Calculated properties

Crystal, Symmetry, Method, Computed bandgap energy [eV]
HgIn4P4S, "R3m, rhombohedral", hybrid DFT (HSE06), 1.17